DFT results

## hexafluoroacetylacetone (enol) adsorbed on bare α-quartz SiO2(0001), closed by siloxane bridges, coverage 0.70 per nm², intact
RPBE-D3//r²SCAN+rVV10 results
remark: not checked against measurements
ΔE_ads (negative means binding): -0.40 eV

## aqueous oxidation of the Si-H bond of Si-H on the dimer of a nine-atom cage cut from Si(100) and capped with H (a cluster model of silicon) by HO2⁻, 3 further explicit waters, etchant at 1 mol/L, multistep oxidation
B3LYP-D4/C-PCM results
remark: this method missed its lab check
free energy difference at 25 °C between the two points that fix the ωB97M-V barrier (upper minus lower): 80.3 kJ mol⁻¹

## Ru(C2H5)_ads → Ru_ads + C2H5_ads on ruthenium (10-11)
r²SCAN+rVV10//rev-vdW-DF2 results
remark: this method puts whole depositions too far uphill
reaction energy relative to isolated adsorbed species, without coadsorbate interactions: 0.03 eV

## interfacial Mo in the Ru(0001)/two-layer graphene coincidence supercell, one solute atom per 0.82 nm², matched at 13:16 surface cells, rotated by 13.9°, graphene strained by -1% and -1%
r²SCAN+rVV10 results
remark: not checked against measurements; an idealized interface, with no sites tried inside the graphene
free-surface segregation energy from a substitutional site in bulk Ru (negative if bound) (solute on the graphene fracture surface): 6.70 eV

## cuprite (cuprous oxide), germanium-on-copper substitution
DD-RSH-CAM results
remark: this charge state isn't settled
nearest-neighbor Ge-O distance (charge state +1): 1.88 Å
off-center distance of the Ge dopant, charge state +1: 0.69 Å
nearest-neighbor Ge-O distance (charge state 0): 2.10 Å
off-center distance of the Ge dopant, charge state 0: 0.14 Å
nearest-neighbor Ge-O distance (charge state -1): 1.71 Å
off-center distance of the Ge dopant, charge state -1: 0.43 Å

## amorphous Ga2O3, O atom (bonded to 3 Ga; 3.79 Å from the defect) at interstitial H (charge +1; as a hydroxyl; nearest metals Ga at 2.4 Å, Ga at 2.5 Å, Ga at 2.7 Å, Ga at 3.1 Å and Ga at 3.3 Å)
HSE06 on r²SCAN geometries results
remark: such values missed their lab check; a learned potential made the glass; includes a lasting rearrangement of the glass
¹⁷O QCC (C_Q): 6.37 MHz

## a free-standing (100) film of 7 cation layers cut from tetragonal (P42/nmc) ZrO2, indexed on a 3.6 × 3.6 × 5.2 Å cell, bare
one-shot HSE06 on r²SCAN+rVV10 orbitals and geometries results
remark: not checked against measurements
surface energy σ (mean of both faces): 1.39 J m-2
energy above the bulk monoclinic (P21/c) polymorph: 559.5 meV per cation
energy of the parent bulk crystal relative to the bulk monoclinic (P21/c) phase: 96.6 meV per cation

## indium phosphide (space group F-43m, cubic), ordered alloy with Ga substituting for 1 of 4 In atoms, neutral In3GaP4 cell of symmetry P-43m, in tension along [111], other stresses relaxed
r²SCAN results
transverse strain along [1-10] at 1% tensile strain: -0.2 %
transverse strain along [1-10] at 2.5% tensile strain: -0.5 %
transverse strain along [1-10] at 5% tensile strain: -0.9 %
transverse strain along [1-10] at 7.5% tensile strain: -1.3 %
transverse strain along [1-10] at 10% tensile strain: -1.6 %
transverse strain along [1-10] at 12.5% tensile strain: -1.8 %

## low-density amorphous structure of InGaZnO4 at 5.53 grams per cubic centimetre, In atom (neighbours O at 2.11, 2.12, 2.13 and 2.26 Å; nearest metal In at 3.05 Å; 2.15 Å from the defect) with the most spin in its sphere at an O vacancy (charge +1; the missing O was bonded to 2 In and 1 Ga; nearest metals In at 1.9 Å, In at 2.2 Å, Ga at 2.9 Å, Ga at 3.2 Å and Zn at 3.2 Å)
HSE06 on r²SCAN geometries results
remark: a learned potential made the glass; this form is never the stable one in HSE06
spin-up minus spin-down s-electron count in the atomic PAW sphere: 0.094 electrons
atomic p spin population (PAW sphere): 0.061 electrons
d contribution to the atomic spin moment inside the PAW sphere: 0.010 electrons

## β-Si3N4(0001) with 6.0 NH2 and 6.0 NH per nm², reaction N-H* + SiMe3(NEt2) → N-SiMe3* + HNEt2 (first ligand exchange), 1.50 nm² cell
rev-vdW-DF2//r²SCAN+rVV10 results
remark: not checked against measurements; includes a rearrangement after desorption; the by-product is still bonded
desorption energy of the gaseous product: -1.53 eV

## α-NbPt3, r2SCAN structure, axes a < c < b
GGA-PBEsol results
Fermi velocity averaged over the Fermi surface: 3.93 ×10⁵ m/s

## amorphous InGaZnO_x (In/Ga/Zn molar ratio 4/1/1), In atom (bonded to 6 O at 2.11 to 2.46 Å), defect-free, quenched sample 3
r²SCAN results
remark: such values missed their lab check, which had only other elements; a learned potential made the glass
C_Q(¹¹⁵In): 262 MHz
EFG asymmetry parameter η: 0.41

## gas-phase dissociation BCl2(OMe)⁻ → BCl(OMe) + Cl⁻
ωB97M-V//ωB97X-D3(BJ) results
remark: not checked against measurements; the ion is at best metastable
ΔE_diss(0 K): 1.25 eV

## fully OH-covered 4H-SiC(0001) with one OH on each top Si site, Mo(CO)6 adsorbed, 0.98 nm² cell
optB88-vdW//r²SCAN+rVV10 results
remark: not checked against measurements; on the hexagonally stacked one of this polytype's two terraces
adsorption energy for molecular (undissociated) adsorption, negative if favorable: -0.50 eV

## isolated neutral H–S atom pair, lowest electronic state found, classical scattering by the repulsive part of the potential, by centre-of-mass energy
scalar-relativistic r²SCAN results
remark: not checked against measurements
σ_MT(E = 100 eV): 0.737 Å²
σ_MT(E = 300 eV): 0.285 Å²
σ_MT(E = 1000 eV): 0.0786 Å²
σ_MT(E = 3000 eV): 0.0201 Å²

## monoclinic hafnium oxide, interstitial titanium atom, net spin 0 μB at charge +4 and 1 μB at charge +3
r²SCAN results
remark: such energies were too low in their lab check
vertical emission energy for radiative electron capture at charge state +4: 1.81 eV
E_opt (vertical), electron photoionization to the conduction band from charge +3: 4.20 eV